Q: What does ensemble Monte Carlo (on r2SCAN's valleys corrected by HSE06) give for CdMg2Te3 (Cc)?
A: The mean electron velocity over the first 50 nm of travel (E = 100 kV/cm) is 2.57 10⁷ cm/s and the electron drift velocity under an applied field of 100 kV/cm is 0.74 10⁷ cm/s.

Task: estimate the r2SCAN result for La7Pt5 (C2/m).
Answer: average volume per atom 30 Å³/atom

Q: What does r2SCAN+rVV10 give for Ta2Be3Zn (P63/mmc)?
A: The shear modulus G is 125 GPa and the elastic modulus is 302 GPa.

Q: What does r2SCAN+rVV10 give for Mg2NSb (P63/mmc)?
A: The shear modulus G is 41 GPa and the elastic modulus is 105 GPa.

Task: estimate the r2SCAN+rVV10 result for the (021) surface of Ho3AlS6 (Cmc21).
Answer: specific surface energy 0.8 J/m²

Q: What does r2SCAN with independent particles and HSE06's gap, at long wavelengths give for InRbTe2 (I4/mcm)?
A: The zero-frequency birefringence at the independent-particle level is 0.278 and the static refractive index in the independent-particle approximation is 2.60.

Q: What does r2SCAN give for BeCdS2 (I-42d) (remark: without LO-TO splitting)?
A: The top zone-centre optical mode is 527 cm⁻¹.

Q: What does perturbation theory (r2SCAN) give for Cd2Si2SbAs3 (C2)?
A: The clamped-ion permittivity ε_∞ used for AMSET transport calculations is 12.5.

Q: What does r2SCAN+rVV10 give for NSc2(0001) (R-3m)?
A: The workfunction is 4.4 eV.

Task: estimate the r2SCAN result for TmZnSn2 (P4/nmm) (remark: 4f moments left out).
Answer: total magnetic moment per atom 0.0 Bohr magnetons per atom

Task: estimate the r2SCAN result for AlSiTe (R-3m).
Answer: density ρ 3.61 g/cm³, formation energy with respect to competing phases 1 meV/atom and cohesion energy 3.82 eV/atom

Q: What does r2SCAN give for NZnZr2 (P63/mmc)?
A: The shear modulus G is 81 GPa and the elastic modulus is 203 GPa.